PBEsol + Landauer transport predicts that carbon interstitial at the asymmetric Σ33 grain boundary (2̄ 1̄3 5)/(3̄ 3̄ 2) in body-centered cubic molybdenum, 33.6° misorientation (stability rank 24 (of 76 sites, from the most stable down) by ML interatomic potential, 0.72 solute atoms per nm² of area) (remark: the same calculation in r2SCAN missed its lab check on pure metals' clean boundaries) has a solute contribution to the specific grain boundary resistance of 0.062 fΩ m², a specific resistance of 0.875 fΩ m², an average probability that an electron coming from the (2̄ 1̄3 5) grain is reflected of 52.7 %, an average probability that an electron coming from the (3̄ 3̄ 2) grain is reflected of 51.9 % and a Landauer conductance per unit area of 0.5982 ×10¹⁵ S/m².